[HSE06 hybrid DFT] HfV3CN3 [Amm2], on the lattice of HfNb3CN3: calculated E_g = 0.00 eV
[r2SCAN meta-GGA] Ba6AlGaO10 [I-42m, no. 121]: calculated E_g = 0.00 eV
[PBEsol+D3(BJ)] AgSn3 [P4/mmm, no. 123]: calculated E_g = 0.00 eV
[SG4] PdPtH6 [R-3, no. 148]: calculated E_g = 0.00 eV